Calculated properties

Q: What does r2SCAN give for Hf2Mn4Ga3C3 (Cmcm, #63)?
A: The maximum magnetic moment on an individual atom is 2.41 μB, the saturation magnetization is 0.00 T, the magnitude of the spin polarisation P at the Fermi energy is 0.00 % and the energy by which FM order is favored over the best competing order is -22 meV per magnetic atom.

Task: estimate the r2SCANh result for Ho2CrO5 (Pnma, #62) (remark: 4f moments left out).
Answer: maximum magnetic moment on an individual atom 1.56 μB, saturation magnetization 0.00 T and energy by which FM order is favored over the best competing order -1 meV per magnetic atom

Task: estimate the r2SCAN result for Rb2NaMnH6 (Fm-3m, #225).
Answer: maximum magnetic moment on an individual atom 3.07 μB, saturation magnetization 0.31 T, magnitude of the spin polarisation P at the Fermi energy 100 % and energy by which FM order is favored over the best competing order 26 meV per magnetic atom

Task: estimate the r2SCAN result for Mn4Rh2AlGe (I4mm, #107).
Answer: maximum magnetic moment on an individual atom 3.76 μB, saturation magnetization 0.19 T, magnitude of the spin polarisation P at the Fermi energy 8 % and energy by which FM order is favored over the best competing order -103 meV per magnetic atom